{"formula": "hexagonal Al3Rh2Y", "sg": "P6/mmm", "xc": "DFT (r2SCAN)", "spectral extent of optical hyperbolicity [eV]": 0.00, "average imaginary part of the interband relative permittivity (800–2500 nm)": 33}
{"formula": "orthorhombic Al3Ga8Ca3", "sg": "Immm", "xc": "DFT (r2SCAN)", "spectral extent of optical hyperbolicity [eV]": 0.00, "average imaginary part of the interband relative permittivity (800–2500 nm)": 43}
{"formula": "orthorhombic GaAgCaSr", "sg": "Amm2", "xc": "DFT (r2SCAN)", "spectral extent of optical hyperbolicity [eV]": 0.00, "average imaginary part of the interband relative permittivity (800–2500 nm)": 27}
{"formula": "rhombohedral Ga4Ir2Co", "sg": "R-3m", "xc": "DFT (r2SCAN)", "spectral extent of optical hyperbolicity [eV]": 0.00, "average imaginary part of the interband relative permittivity (800–2500 nm)": 40}